Calculated properties

Crystal  Symmetry  Case  Functional  Remark  Result  expt.
low-density non-crystalline InGaZnO4 (mass density 4.75 g/cm³)  -  O atom (neighbours Ga at 1.84 Å (which has 5 O), Ga at 1.87 Å (5 O), In at 2.09 Å (4 O)), melt-quench model no. 7, without defects  HSE06 ΔSCF on r²SCAN geometries  not checked against measurements; a learned potential made the glass  core-level O 1s binding-energy shift (relative to its element's mean in the defect-free film) 0.21 eV  -
decomposition of surface-bound MoO2(C2H5)I to surface-bound MoO2(C2H4)I and hydrogen adatom on Mo(110)  -  -  harmonic transition-state theory on r²SCAN+rVV10//rev-vdW-DF2  the same calculation in rev-vdW-DF2 missed its lab check on barriers  log10 of the forward rate constant in s⁻¹ (200 °C) 8.2; log10 of the forward rate constant in s⁻¹ (300 °C) 9.0; log10 of the forward rate constant in s⁻¹ (400 °C) 9.5; log10 of the backward rate constant in s⁻¹ (300 °C, per site at unit coverages) 2.2  -
CHCCHCHCHC(a) → CCHCHCHC(a) + CH(a) on the copper (111) surface  -  -  harmonic transition-state theory on r²SCAN+rVV10//rev-vdW-DF2  the same calculation in rev-vdW-DF2 missed its lab check on barriers  log10 of the forward rate constant in s⁻¹ (200 °C) -6.1; log10 of the forward rate constant in s⁻¹ (300 °C) -2.8; log10 of the forward rate constant in s⁻¹ (400 °C) -0.4; log10 of the backward rate constant in s⁻¹ (300 °C, per site at unit coverages) 7.8  -
isolated Kr⁰–Lu⁰ atom pair  -  screened-to-unscreened ratio of the internuclear potential, for the lowest state found  scalar-relativistic r²SCAN  not checked against measurements  screening function (2.4 Å apart) 9.01e-05; screening function (2.6 Å apart) 5.26e-05; screening function (2.8 Å apart) 3.12e-05; screening function (3 Å apart) 1.88e-05; screening function (3.25 Å apart) 9.8e-06; screening function (3.5 Å apart) 4.66e-06  -
amorphous 3:1:2 indium-gallium-zinc oxide  -  36 In atoms, melt-quench model no. 1, without defects  r2SCAN  not checked against measurements; a learned potential made the glass  standard deviation over atoms of the initial-state In 1s shift 0.30 eV; lowest initial-state In 1s binding-energy shift (relative to their mean) -0.60 eV; highest initial-state In 1s binding-energy shift (relative to their mean) 0.78 eV  -
wurtzite-structure GaN containing 25 at.% beryllium and 25 at.% tin relative to total cations  -  zero stress, one Ga24Be12Sn12N48 special quasirandom structure (SQS)  r²SCAN+rVV10  not checked against measurements  electromechanical coupling kt² 3.2 %  -
bare CoSi2(111), ending in a Si-Co-Si trilayer  -  etch step XeF2(g) → F (on 1 Si) + XeF (on 1 Si) (XeF2 breaking its Xe-F bond), 1.10 nm² cell  RPBE//r²SCAN+rVV10  not checked against measurements  reaction energy (from the separated reactants to the product) -2.11 eV  -
bimolecular oxidative-addition reaction between IrH(CO)3(g) and HCl(g) producing IrH2Cl(CO)3(g)  -  -  transition-state theory with Eckart tunneling on CCSD(T)//ωB97X-D3(BJ)  the same calculation in ωB97M-V missed its lab check on rates; may be far slower at low pressure; its basis overbinds saddles with such heavy atoms, so the barrier is probably too low  log10 of the rate constant in cm³ molecule⁻¹ s⁻¹ (100 °C, high-pressure limit) -19.1; log10 of the rate constant in cm³ molecule⁻¹ s⁻¹ (200 °C, high-pressure limit) -17.9; log10 of the rate constant in cm³ molecule⁻¹ s⁻¹ (300 °C, high-pressure limit) -17.0; log10 of the rate constant in cm³ molecule⁻¹ s⁻¹ (400 °C, high-pressure limit) -16.4  -
adlayer of NH2 on Al-terminated γ-TiAl(110)  -  1.37 nm² surface supercell  RPBE//rev-vdW-DF2  not checked against measurements; the surface itself rearranges; at best metastable in rev-vdW-DF2; lies above a mixture of thinner and denser layers in rev-vdW-DF2; may be far too high, as forms that rebuild the surface were set aside  mean formation energy per adsorbate (14.6 per nm², against NH3(g) and H2(g)) 0.15 eV  -
monoclinic HfO2(001) after amination, with 3.8 bridging NH2 and 3.8 bridging OH per nm²  -  etch step *Hf + *OH + HF(g) + H2O(g) → *Hf-F + H2O(g) + H2O(g) (HF turning OH into H2O, with H2O as the proton's relay), surface unit cell of 1.06 nm²  r²SCAN+rVV10  not checked against measurements; a barrierless path may exist; the surface is metastable, as it has a lower form  activation barrier (from the adsorbed state) 0.09 eV; transition-state energy (relative to the separated reactants) -1.17 eV  -
first intermediate in the aqueous cleavage of the Si-H bond of Si(AsH2)(SiH3)(OH)-H (a cluster model of silicon with arsenic) by F⁻  -  3 further explicit waters, etchant at 1 mol/L, associative path; at this point: adduct  ωB97M-V/SMD//B3LYP-D4  -  Si-H Wiberg bond order (bond to the leaving group) 0.86; intrinsic atomic orbital charge on the central Si 1.01 e; intrinsic atomic orbital charge on the leaving H -0.20 e; Si-F Wiberg bond order (new bond) 0.39  -
the reaction N2H4* → NH2NH* + H* on Ru(0001) precovered with 2.5 acac per nm²  -  1.59 nm² cell, acac: acetylacetonate  rev-vdW-DF2  the barrier may be too high, as the path starts above the reactants' lowest state  N-H distance in the transition state (breaking bond) 1.41 Å; magnitude of the transition state's imaginary frequency (rigid slab) 1305 cm-1; net Bader charge on the adsorbate in the transition state -0.04 e; zero-point correction to the forward barrier -0.27 eV  -
gaseous VO⁺  -  triplet, cation of: vanadium monoxide  r²SCAN-D4//ωB97X-D3(BJ)  the singlet is spin-contaminated, so the true gap is probably about twice this  electronic energy of the singlet relative to the triplet 0.17 eV  -
the reaction Ir(EtCp)(CO)2* → Ir(CO)2* + (EtCp)* on Ir(111)  -  -  harmonic transition-state theory on RPBE//rev-vdW-DF2  -  log10 of the forward rate constant in s⁻¹ (200 °C) 10.2; log10 of the forward rate constant in s⁻¹ (300 °C) 10.7; log10 of the forward rate constant in s⁻¹ (400 °C) 11.1; log10 of the backward rate constant in s⁻¹ (300 °C, per site at unit coverages) 5.8; log10 of the reaction probability per collision from the gas (300 °C) -0.1  -
GeSi3  P-4m2, no. 115  Re(Si), ordered alloy, 1c site with 4 Si nearest neighbors at an average distance of 2.36 Å  r²SCAN with HSE06 band edges  this method missed its lab check on levels  zero phonon line (electron capture at charge 0) 0.60 eV; relaxation energy (electron capture at charge 0) 0.08 eV; emission width at 300 K (electron capture at charge 0) 0.15 eV  -
isolated slab of 6 cation layers cut parallel to the (100) plane of β-Ga2O3 (space group C2/m)  -  orientation referred to a 12.2 Å × 3.0 Å × 5.8 Å cell, in-plane strain ε_xx = ε_yy = +2%, uncovered faces  r²SCAN+rVV10  not checked against measurements  mean bond length in cation layer 1 (counted from the surface, mean of both faces) 1.934 Å; mean bond length in cation layer 2 (counted from the surface, mean of both faces) 1.939 Å; mean bond length in cation layer 3 (counted from the surface, mean of both faces) 1.940 Å  -
V_O containing one H in amorphous In_2Ga_1Zn_1O_x  -  averaged over sites  r2SCAN  a learned potential made the glass; not checked against measurements; the RPA puts such levels lower in energy; some of its traps are shallow in r2SCAN, and may ionise in a larger cell  transition level below conduction band (+1/-1) -1.04 eV; transition level below conduction band (+1/-1, after any downhill hop at each charge) -1.14 eV  -
amorphous SiO2 with 4.1 OH per nm²  -  reaction [CHO2]* + Mo(CO)6 → [CHO2]Mo(CO)5* + CO at a full inhibitor layer of HCOOH (bound by HCOOH + OH* → CHO2* + H2O; 4.1 per nm²), 1.45 nm² cell  rev-vdW-DF2//r²SCAN+rVV10  not checked against measurements; from a constrained structure, not a true saddle; one patch of a glass that a learned potential made; the slab has a lower form  transition-state energy (relative to the separated reactants) 0.94 eV; activation barrier (from the adsorbed state) 1.38 eV  -
amorphous In-Ga-Zn oxide (In:Ga:Zn = 1:1:2)  -  O atom (bonded to 1 Ga and 2 Zn at 1.84 to 1.97 Å), defect-free, quenched sample 3  r2SCAN  such values missed their lab check; a learned potential made the glass  quadrupole coupling C_Q of ¹⁷O 6.21 MHz; field-gradient asymmetry η 0.21  -
CoSi(100) slab with one Ge atom substituted at the Co site 4.3 Å below its Co/Si-terminated surface  -  -  r²SCAN+rVV10 on rescaled rev-vdW-DF2 geometries  the same calculation in rev-vdW-DF2 missed its lab check on pure metals; the slab may have a lower magnetic state; the clean slab may be magnetic  substitution energy (Ge taken from solid Ge, Co returned to ferromagnetic solid Co) 3.64 eV  -
isolated Na⁰–Cr⁰ atom pair  -  lowest-lying state found, classical elastic scattering, repulsive part of the interaction, vs. relative kinetic energy  scalar-relativistic ωB97M-V  not checked against measurements  momentum-transfer cross section (at 100 eV) 2.85 Å²; momentum-transfer cross section (at 300 eV) 1.51 Å²; momentum-transfer cross section (at 1000 eV) 0.693 Å²; momentum-transfer cross section (at 3000 eV) 0.313 Å²  -
OH-terminated amorphous Ta2O5 (4.7 OH nm⁻²)  -  reaction [C4H9S]* + Ru(EtCp)2 → EtCp* + [C4H9S]Ru(EtCp) (Ru(EtCp)2 = bis(ethylcyclopentadienyl)ruthenium) at a full inhibitor layer of butanethiol (bound by BuSH + OH* → C4H9S* + H2O; 3.1 per nm²), 1.27 nm² periodic slab, gas held at 10 Pa  transition-state theory on optB88-vdW//r²SCAN+rVV10  not checked against measurements; from a constrained structure, not a true saddle; one patch of a glass that a learned potential made; the slab has a lower form; with estimated vibrations  log10 of the rate constant of the reaction from the adsorbed state in s⁻¹ (250 °C) -15.9  -
ZrSi2  Cmcm  (010) surface, outer planes as cut: Si/Si/Zr/Si2 at depths of 0.0/1.6/2.3/4.5 Å, axes: 3.7 × 14.8 × 3.7 Å  RPBE//rev-vdW-DF2  not checked against measurements  work function 5.0 eV  ZrSi2 (Cmcm): work function 3.8 eV (298 K)
wurtzite ZnO  -  Pt(Zn), charge +1, spin 1/2, about Cs symmetry, nucleus: Pt with 5 O at 2.03 to 2.21 Å, part of the defect and with the most spin  PBEsol on HSE06 geometries  -  net spin on the atom (in its Voronoi cell) 0.457 electrons  -
isolated C⁰–Pd⁰ atom pair  -  lowest-energy state found, with respect to the isolated atoms  scalar-relativistic r²SCAN  not checked against measurements  interaction energy (0.45 Å apart) 770.2 eV; interaction energy (0.5 Å apart) 574.6 eV; interaction energy (0.6 Å apart) 325.6 eV; interaction energy (0.7 Å apart) 179.5 eV; interaction energy (0.8 Å apart) 98.42 eV; interaction energy (0.9 Å apart) 53.90 eV  -
LiTaO3  R3c  LiNbO3-type structure, in shear on (01-12) along [0-111], other stresses relaxed  HSE06 on r²SCAN geometries  on a coarse k-mesh that may miss the band edges  band gap (at r2SCAN's highest stress) 5.22 eV  -
zinc-blende AlAs  F-43m  Si on As's site, charge -1  PBEsol  -  distance from Si to Al (the 4 nearest Al) 2.40 Å; stretching force constant between Si and Al (the 4 nearest Al) 7.3 eV/Å²  -
hexagonal GaN  -  V(Ga)–Mn(Ga) complex, spin-polarized, total moment 1 μB at charge state +2 and 2 μB at charge state +1  HSE06  the spin is unsure; may be a broken-symmetry spin state; the carrier changes its orbital on the way; such barriers missed their lab check, and real ones can be far lower  Marcus capture barrier (electron capture at charge +2) 1.65 eV; classical capture barrier from the configuration-coordinate curves (hole capture at charge +1) 0.00 eV; Marcus capture barrier (hole capture at charge +1) 0.00 eV  -
hydroxylated monoclinic ZrO2(-111) surface (4.5 bridging OH/nm²)  -  surface O atom (bonded to Zr, and to Zr of the adsorbate; accepting an H bond from O; 0.3 Å above the adsorbate-free surface's top heavy atom) beside the adsorbed product of the step O-Zr(C5H5)(NMe2)2* + H2O → O-Zr(C5H5)(NMe2)(OH)* + HNMe2 (earlier: ZrCp(NMe2)3 binds at O-H and loses NMe2 as HNMe2), surface coverage 0.75 nm⁻²  r²SCAN on r²SCAN+rVV10 geometries  the product may have lower forms  Bader charge of O (ground state) -1.24 e; Bader charge of O (with the core hole, counting its charge) -0.77 e  -
gas-phase ion-pair formation e⁻ + Ni(dmap) → Ni⁻ + dmap⁺ (rearranged) + e⁻  -  dmap: 1-dimethylamino-2-propoxo  r²SCAN-D4//ωB97X-D3(BJ)  not checked against measurements; the double hybrid and the other functionals disagree  thermochemical threshold energy at 0 K 7.72 eV  -
a regular O atom near the interface of amorphous HfO2 on amorphous In3GaZn2O8  -  6.6 Å into the amorphous In3GaZn2O8 from interface 2, total charge +1, reaction: O-H → H on another O, sought towards the channel's middle  HSE06 + transition-state theory with a kT/h prefactor  one path at one site in one model; may include a change elsewhere in the stack; not checked against measurements  log10 of the zero-point-corrected forward rate per second (at 125 °C) -4.1; log10 of the zero-point-corrected forward rate per second (at 400 °C) 3.1; log10 of the zero-point-corrected reverse rate per second (at 125 °C) -4.4; log10 of the zero-point-corrected reverse rate per second (at 400 °C) 2.9  -
hydrogen-terminated germanium (111) with one Ge-H bond per top-layer atom  -  etch step (*Ge)3GeF + HF(g) → (*Ge)2GeF2 + *GeH (HF breaking the Ge-Ge back bond), 1.25 nm² supercell  rev-vdW-DF2//r²SCAN+rVV10  not checked against measurements  adsorption energy before reaction (negative if bound) -0.44 eV; reaction energy (from the separated reactants to the product) 0.34 eV  -